formula  symmetry  method  remark  mixing energy relative to TlGaSeTe and TlGaSeS in the Fmmm structure [meV/atom]
Tl2Ga2Se2TeS  Fmm2  PET-OMAD-S (machine-learned potential)  doubtful: the cell and its end members may not have kept one structure  11.25